We ran r2SCAN+rVV10 on the reaction GaCl3(g) + H* → GaCl2* + HCl(g) (exchange with a surface group; the two bonds swap partners) at a surface Si atom on Si(001)-2x1:H (surface cell area 2.36 nm²) and found that its d_Ga-Si (new bond, final state) is 2.36 angstrom.